Calculated properties

formula; system; theory; remark; local magnetic moment on the Pd atom in charge state -2, within its PAW sphere [μ_B]
Y3Al5O12 garnet; palladium at the yttrium position; r²SCAN; the spin is unsure; 0.78